Simulation summary

Task: estimate the DFT-r2SCAN result for AgS₄Sn₂Y [#10] (remark: doubtful).
Answer: hole effective mass (harmonic mean over directions) 0.290 mₑ

Q: What does DFT-PBEsol give for SrCaTi2O6 [I-42m] (remark: doubtful)?
A: The hole effective mass (harmonic mean over directions) is 1.826 mₑ.